Calculated properties

[r2SCAN and r2SCAN+rVV10] WOF4 in I4: electronic permittivity = 2.67, ionic permittivity = 1.88, refractive index = 1.64, birefringence = 0.195, reflectance below the gap = 0.058, electronic polarisability = 6.75 Å³ per formula unit
[DFT-HSE06] rock salt lead polonide: electronic permittivity = 32.7, refractive index = 5.72, birefringence = 0.000, reflectance below the gap = 0.493, electronic polarisability = 15.8 Å³ per formula unit